Computed values

interstitial H near the interface of SiO2 on GaN(1-100), 3.3 Å into the amorphous SiO2 from interface 1, bonded to 1 O at charge +1, bonded to 1 Si at charge -1
functional: DFT-r2SCAN
remark: one site in one model; its depth differs with its charge; the same calculation in HSE06 missed its lab check
defect effective U parameter centered on charge state 0: -2.99 eV

gas-phase reaction TaCl5 + CH3SH → Ta(CH3S)Cl4 + HCl
functional: ωB97M-V//ωB97X-D3(BJ)
remark: this method missed its lab check on activation energies
enthalpic barrier at 298 K from infinitely separated reactants along the singlet reaction path: 21.5 kJ mol⁻¹

4H-silicon carbide (space group No. 186), Al_{Si}–Be_{Si}, 4H polytype, charge -1, spin 1, on the hexagonal site of Si and the hexagonal site of Si, about C1 symmetry, nucleus: Be with 3 C at 1.78 to 1.90 Å, part of the defect, 2.19 Å from the atom with the most spin
functional: r2SCAN on HSE06 geometries
remark: the ground state is unsure; the sign means little, as η is near 1
⁹Be nuclear quadrupolar coupling constant CQ: -1.19 MHz

baddeleyite (zirconium oxide), Cl_{O}–Nb_{Zr}, charge -2, on the O site with 3 Zr at 2.05 to 2.16 Å, atom: O with 3 Zr at 2.04 to 2.28 Å and 1 Nb at 2.23 Å, 2.2 Å from the defect
functional: PBEsol ΔSCF on r2SCAN geometries
remark: such values missed their lab check
O 1s core-level shift relative to the same site in the perfect crystal: -0.62 eV
O 1s BE shift referenced to the mean over O sites in the pristine host: -0.40 eV